Computed values

Within TASK, RbMnBiCl6 [P312] is found to have a largest spin moment on one atom of 4.620 μB.
Within LDA+U, the potassium molybdenum osmium oxide KMoOsO6 [#149] (on the lattice of KCrOsO6) is found to have a largest spin moment on one atom of 1.223 μB.
Within DFT-HSE06, the manganese tin chloride MnSnCl6 [#149] (on the lattice of MgSnCl6) is found to have a largest spin moment on one atom of 4.544 μB.
Within DFT-HSE06, La2FeCoO6 [R-3] is found to have a largest spin moment on one atom of 4.130 μB.
MoTlOCl4 [#5] (+3% uniaxial strain along [001], other dimensions held) was studied in r2SCAN50, where its largest spin moment on one atom equals 0.947 μB.
Within DFT-HSE06, the iron potassium selenide Fe2KSe2 [#139] is found to have a largest spin moment on one atom of 3.239 μB.
GdBi2O4Cl [P4/mmm] (-2% biaxial strain in the (001) plane) was studied in LDA (VWN), where its largest spin moment on one atom equals 6.895 μB.
Within DFT-r2SCAN, NiAsO2 [#1] (spins alternating (110) planes) is found to have a largest spin moment on one atom of 1.564 μB and an energy relative to the ferromagnetic start of -21.28 meV per Ni atom.
Within DFT-PBEsol, MnTiCl6 [R-3] (+2.25% shear strain between [11-20] and [0001]) is found to have a largest spin moment on one atom of 4.147 μB, an energy relative to the unstrained cell of 0.912 meV/atom and a shear stress of 0.600 GPa.
Within DFT-PBEsol, the barium copper oxide BaCu3O4 [#65] (-2.25% uniaxial strain along [100]) (remark: doubtful) is found to have a largest spin moment on one atom of 0.172 μB and an energy relative to the unstrained cell of 4.779 meV/atom.
the strontium vanadium iodide SrVI4 [#10] was studied in DFT (LDA), where its largest spin moment on one atom equals 2.511 μB.
CuBi2F8 [C2/m] was studied in MS-B86bl, where its largest spin moment on one atom equals 0.779 μB.
SnV3S5Te3 [#156] was studied in HSE06+D3(BJ), where its largest spin moment on one atom equals 1.426 μB.
Hg2MnPN4 [#42] was studied in HISS, where its largest spin moment on one atom equals 3.631 μB.
Within sX-LDA, NaBaVF6 [P312] is found to have a largest spin moment on one atom of 1.924 μB.
Within LDA+U, the lanthanum nickel platinum oxide La2NiPtO6 [#12] (spins 120° spiral) is found to have a largest spin moment on one atom of 1.656 μB and an energy relative to the parallel start of -7.142 meV per Ni atom.